DFT results

(101)-oriented Sn5Sr2Li3 surface [#72] | RPBE | COOH adsorption energy using the revised PBE functional of Hammer, Hansen and Nørskov: -0.83 eV | HCOO adsorption energy using the revised PBE functional of Hammer, Hansen and Nørskov: -2.43 eV | E_ads(COOH) − E_ads(HCOO) (RPBE): 1.593 eV
SnZnRb2S4 [#82] | DFT (r2SCAN) | ε∞ (r2SCAN): 4.35
Ba2CoSi2O7 [P-421m] | r2SCANh | site magnetic moment (max.): 2.52 μB | magnetisation μ0M: 0.00 T | energetic preference for ferromagnetism over the lowest-lying alternative ordering: -3 meV per magnetic atom
Ti2ZrC2 [#166] | DFT (r2SCAN) | magnetic moment per atom: 0.00 μB/atom
ordered ZnTe0.8Se0.2 [#156], substitutional As impurity at the Te site | r2SCAN+rVV10, against HSE06's band edges (remark: with a trapped carrier that spread in a larger cell) | defect acceptor level above the valence band edge: 0.33 eV | deepest defect level measured from the nearest band edge: 0.33 eV
BaTlNaO3 [#15] | DFT (r2SCAN) | bulk elastic modulus: 76 GPa
(011)-oriented LaCN2F surface [#63] | r2SCAN+rVV10 | surface energy γ: 1.00 J m⁻²
ordered Hf0.5Zr0.5Ru [#225] | DFT (r2SCAN) | heat of formation: -0.80 eV/atom